Simulation summary

formula; case; method; remark; result
amorphous Ga2O3; O atom (bonded to 3 Ga at 1.84 to 2.06 Å), defect-free, quenched sample 3; HSE06 on r2SCAN geometries; "such values missed their lab check; a learned potential made the glass"; C_Q(¹⁷O) 6.01 MHz
a-InGaZnO4 (cooling rate 270 K/ps); "O atom (bonded to 2 Ga and 2 Zn; 3.61 Å from the defect) at an O vacancy (charge 0; the missing O was bonded to 1 In and 2 Zn; nearest metals Zn at 1.7 Å, Zn at 1.7 Å, In at 2.5 Å, Ga at 3.6 Å and Zn at 3.6 Å)"; DFT-r2SCAN; "such values missed their lab check; a learned potential made the glass; the sign means little, as η is near 1"; "C_Q(¹⁷O) 2.62 MHz; electric field gradient asymmetry parameter 0.94"
amorphous In-Ga-Zn oxide (In:Ga:Zn = 2:1:2); O atom (bonded to 3 In and 1 Zn at 1.93 to 2.34 Å), defect-free, quenched sample 4; r2SCAN with semicore states; "such values missed their lab check; a learned potential made the glass"; C_Q(¹⁷O) -1.32 MHz
amorphous-phase In2O3; O atom (bonded to 4 In at 2.04 to 2.29 Å), quenched structure 1, no defects; HSE06 on r2SCAN geometries; "such values missed their lab check; a learned potential made the glass"; C_Q(¹⁷O) -4.11 MHz
non-crystalline In–Ga–Zn oxide with [In]:[Ga]:[Zn] = 1:1:4; "O atom (bonded to 1 In, 1 Ga and 1 Zn; 3.31 Å from the defect) at an O vacancy (charge +2; the missing O was bonded to 1 In and 3 Zn; nearest metals In at 2.0 Å, Zn at 2.4 Å, Zn at 2.4 Å, Zn at 2.5 Å and Zn at 3.1 Å)"; HSE06 on r2SCAN geometries; "such values missed their lab check; a learned potential made the glass"; C_Q(¹⁷O) 5.05 MHz
non-crystalline In–Ga–Zn oxide with [In]:[Ga]:[Zn] = 3:1:1; O atom (bonded to 3 In at 2.01 to 2.15 Å), quenched structure 4, no defects; r2SCAN with semicore states; "such values missed their lab check; a learned potential made the glass"; C_Q(¹⁷O) 5.69 MHz
non-crystalline In–Ga–Zn oxide with [In]:[Ga]:[Zn] = 1:1:2; "O atom (bonded to 2 In and 1 Ga; 2.86 Å from the defect) at an O vacancy (charge 0; the missing O was bonded to 1 Ga and 3 Zn; nearest metals Ga at 1.4 Å, Zn at 1.7 Å, Zn at 2.0 Å, Zn at 2.2 Å and In at 2.9 Å)"; DFT-r2SCAN; "such values missed their lab check; a learned potential made the glass"; "C_Q(¹⁷O) 5.13 MHz; electric field gradient asymmetry parameter 0.55"
non-crystalline In–Ga–Zn oxide with [In]:[Ga]:[Zn] = 5:1:3; O atom (bonded to 3 In at 2.05 to 2.11 Å), quenched structure 4, no defects; r2SCAN with semicore states; "such values missed their lab check; a learned potential made the glass"; C_Q(¹⁷O) 5.94 MHz
amorphous In-Ga-Zn oxide (In:Ga:Zn = 5:1:6); "O atom (bonded to 2 In and 1 Zn; 3.80 Å from the defect) at an O vacancy (charge +2; the missing O was bonded to 2 In and 2 Zn; nearest metals Zn at 2.3 Å, In at 2.4 Å, Zn at 2.5 Å, In at 2.6 Å and Zn at 3.0 Å)"; LAK on r2SCAN geometries; "such values missed their lab check; a learned potential made the glass"; C_Q(¹⁷O) -2.53 MHz
non-crystalline In–Ga–Zn oxide with [In]:[Ga]:[Zn] = 2:1:3; "O atom (bonded to 3 Zn; 1.40 Å from the defect) at interstitial H (charge -1; as a hydroxyl; nearest metals Zn at 2.4 Å, Zn at 2.5 Å, In at 2.6 Å, In at 2.6 Å and In at 2.7 Å)"; HSE06 on r2SCAN geometries; "such values missed their lab check; a learned potential made the glass; metals trap two of the electrons, and in HSE06 such forms are almost never as stable as charge +1; includes a lasting rearrangement of the glass"; C_Q(¹⁷O) 3.29 MHz
amorphous In-Ga-Zn oxide (In:Ga:Zn = 2:2:1); "O atom (bonded to 1 In, 1 Ga and 1 Zn; 2.89 Å from the defect) at interstitial H (charge +1; as a hydroxyl; nearest metals Ga at 2.4 Å, In at 2.5 Å, Ga at 2.7 Å, Ga at 2.8 Å and In at 3.2 Å)"; LAK on r2SCAN geometries; "such values missed their lab check; a learned potential made the glass; the sign means little, as η is near 1"; C_Q(¹⁷O) 4.40 MHz
In-Zn-O in the amorphous phase (In:Zn at. ratio 1:3); O atom (bonded to 2 In and 2 Zn at 2.07 to 2.24 Å), quenched structure 2, no defects; r2SCAN with semicore states; "such values missed their lab check; a learned potential made the glass"; C_Q(¹⁷O) -1.90 MHz
amorphous In-Ga-Zn oxide (In:Ga:Zn = 4:2:3); O atom (bonded to 2 Ga and 2 Zn at 1.94 to 2.05 Å), defect-free, quenched sample 1; LAK on r2SCAN geometries; "such values missed their lab check; a learned potential made the glass"; C_Q(¹⁷O) -1.79 MHz
amorphous Ga-Zn oxide (Ga:Zn = 5:1); "O atom (bonded to 3 Ga; 2.73 Å from the defect) at an O vacancy holding one H (charge -1; as H on metal; the missing O was bonded to 2 Ga and 2 Zn; nearest metals Ga at 1.4 Å, Ga at 1.7 Å, Ga at 2.1 Å, Ga at 3.0 Å and Ga at 3.6 Å)"; HSE06 on r2SCAN geometries; "such values missed their lab check; a learned potential made the glass; metals trap two of the electrons, and in HSE06 such forms are almost never as stable as charge +1"; C_Q(¹⁷O) 6.17 MHz
non-crystalline In–Ga–Zn oxide with [In]:[Ga]:[Zn] = 2:1:1; "O atom (bonded to 2 In, 1 Ga and 1 Zn; 3.82 Å from the defect) at interstitial H (charge -1; as a hydroxyl; nearest metals Zn at 2.1 Å, Zn at 2.3 Å, Ga at 2.3 Å, In at 2.7 Å and In at 3.0 Å)"; LAK on r2SCAN geometries; "such values missed their lab check; a learned potential made the glass; it may ionize in a larger cell; metals trap two of the electrons, and in HSE06 such forms are almost never as stable as charge +1"; C_Q(¹⁷O) 3.15 MHz
In-Zn-O in the amorphous phase (In:Zn at. ratio 1:1); "O atom (bonded to 2 In and 2 Zn; 3.98 Å from the defect) at interstitial H (charge -1; as a hydroxyl; nearest metals In at 2.6 Å, Zn at 2.6 Å, In at 2.6 Å, Zn at 2.7 Å and In at 2.9 Å)"; DFT-r2SCAN; "such values missed their lab check; a learned potential made the glass; it may ionize in a larger cell; metals trap two of the electrons, and in HSE06 such forms are almost never as stable as charge +1"; "C_Q(¹⁷O) 2.68 MHz; electric field gradient asymmetry parameter 0.64"